Calculated properties

Calculations on vacancy-mediated cadmium diffusion in OsAl (space group Pm-3m, No. 221) (on the Os sublattice, in a pair with one Os vacancy) with r2SCAN (remark: not checked against measurements; an upper bound; activation energies built on it missed their lab check) yield a 3D migration barrier of 3.08 eV and an energy of the highest solute–vacancy exchange transition state above the lowest-energy solute–vacancy pair of 1.85 eV.

With RPBE on r2SCAN geometries, we obtain for vacancy-mediated manganese diffusion in NbSi2 (space group P6222, No. 180) (on the Nb sublattice, in a pair with one Nb vacancy) (remark: not checked against measurements; an upper bound; a lower path may be missing; activation energies built on it missed their lab check) a 3D migration barrier of 4.61 eV and an energy of the highest solute–vacancy exchange transition state above the lowest-energy solute–vacancy pair of 4.10 eV.

With optB86b-vdW on r2SCAN geometries, we obtain for interstitial nickel diffusion in Ta5N6 (space group P63/mcm, No. 193) (remark: not checked against measurements; may be a little too low, as the path may rely on the cell's periodic images) an activation energy for migration within the (001) plane of 3.29 eV, an upper bound on the 3D migration barrier of 7.08 eV and a highest saddle-point energy along the Ni diffusion path relative to bulk Ni of 5.57 eV.

With r2SCAN, we obtain for diffusion of the interstitial F along the coincidence interface of tetragonal MoSi2(110) with β-Si3N4(0001) (3:1 lattice match, 29.9° rotation, strains of 3.1% and 2.8% in Si3N4) (remark: this method missed its lab check; an idealized interface; some host atoms leave their sites in the lowest form) a [-111] migration barrier of 1.40 eV, an in-plane hopping barrier perpendicular to [-111] of 1.35 eV, a minimum migration barrier over directions, relative to the bulk value of 0.88 eV and a migration barrier in the easiest direction minus the bulk's, plus the segregation energy of -4.14 eV.

With PBEsol on r2SCAN geometries, we obtain for vacancy-mediated palladium diffusion in Ni3Si (space group Pm-3m, No. 221) (on the Ni sublattice, in a pair with one Ni vacancy) (remark: not checked against measurements; an upper bound; activation energies built on it missed their lab check) a 3D migration barrier of 1.25 eV and an energy of the highest solute–vacancy exchange transition state above the lowest-energy solute–vacancy pair of 0.89 eV.

Calculations on diffusion of the pair of substitutional Sb and a vacancy on Si sites in bulk fluorite NiSi2 with PBEsol (remark: not checked against measurements) yield a migration activation energy of 1.43 eV.

With PBEsol on r2SCAN geometries, we obtain for vacancy-mediated ruthenium diffusion in Ti (space group P63/mmc, No. 194) (on the Ti sublattice, in a pair with one Ti vacancy) (remark: not checked against measurements; a lower path may be missing) an activation energy for migration within the (001) plane of 0.70 eV and an energy of the highest solute–vacancy exchange transition state above the lowest-energy solute–vacancy pair of 0.70 eV.

Calculations on diffusion of the N self-interstitial along the Σ17 (410)[001] symmetric tilt grain boundary in rock-salt TiN with r2SCAN (remark: not checked against measurements; may depend on the cell's width) yield a [1-40] migration barrier of 3.59 eV, a minimum migration barrier over directions, relative to the bulk value of 0.25 eV and a migration barrier in the easiest direction minus the bulk's, plus the segregation energy of -4.49 eV.

Calculations on diffusion of the Al vacancy along the coincidence interface of NiAl(110) with O-terminated α-quartz SiO2(0001) (15:8 lattice match, 30° rotation, strains of 2.9% and 0.8% in SiO2) with RPBE (remark: the same calculation in r2SCAN missed its lab check; an idealized interface) yield a [001] migration barrier of 2.13 eV, a [1-10] migration barrier of 2.58 eV, a minimum migration barrier over directions, relative to the bulk value of 0.48 eV and a migration barrier in the easiest direction minus the bulk's, plus the segregation energy of -0.74 eV.

Calculations on V_P-mediated S_P diffusion in zinc-blende GaP (space group F-43m, No. 216) (path: the lowest for long-range travel, charge -2) with r2SCAN (remark: not checked against measurements) yield a migration barrier Em of 3.02 eV.

With r2SCAN, we obtain for vacancy-mediated molybdenum diffusion in PtAl2 (space group Fm-3m, No. 225) (on the Al sublattice, in a pair with one Al vacancy) (remark: not checked against measurements; activation energies built on it missed their lab check) a 3D migration barrier of 1.46 eV and an energy of the highest solute–vacancy exchange transition state above the lowest-energy solute–vacancy pair of 1.46 eV.

Calculations on vacancy-mediated sodium diffusion in W (space group Pm-3n, No. 223) (on the W sublattice, in a pair with one W vacancy) with RPBE on r2SCAN geometries (remark: not checked against measurements) yield a migration barrier Em (∥ [010]) of 3.32 eV, an upper bound on the 3D migration barrier of 3.57 eV, an energy of the highest solute–vacancy exchange transition state above the lowest-energy solute–vacancy pair of 2.74 eV and a solute–vacancy binding energy (positive = attractive) of 1.11 eV.

With optB86b-vdW on r2SCAN geometries, we obtain for vacancy-mediated zinc diffusion in Ti2AlN (space group P63/mmc, No. 194) (on the Al sublattice, in a pair with one Al vacancy) (remark: not checked against measurements; activation energies built on it missed their lab check) an activation energy for migration within the (001) plane of 0.70 eV and an energy of the highest solute–vacancy exchange transition state above the lowest-energy solute–vacancy pair of 0.64 eV.

Calculations on vacancy-mediated hafnium diffusion in TaC (space group Fm-3m, No. 225) (on the Ta sublattice, in a pair with one Ta vacancy) with r2SCAN (remark: not checked against measurements; activation energies built on it missed their lab check) yield a 3D migration barrier of 5.55 eV and an energy of the highest solute–vacancy exchange transition state above the lowest-energy solute–vacancy pair of 5.55 eV.

Calculations on diffusion of the interstitial H in bulk RuAl with RPBE (remark: the same calculation in r2SCAN missed its lab check) yield a migration activation energy of 0.19 eV.

With optB86b-vdW on r2SCAN geometries, we obtain for vacancy-mediated magnesium diffusion in ScAl (space group Pm-3m, No. 221) (on the Sc sublattice, in a pair with one Sc vacancy) (remark: not checked against measurements; the whole cell distorts, so it may depend on the cell's size; an upper bound; activation energies built on it missed their lab check) a 3D migration barrier of 1.55 eV and an energy of the highest solute–vacancy exchange transition state above the lowest-energy solute–vacancy pair of 1.25 eV.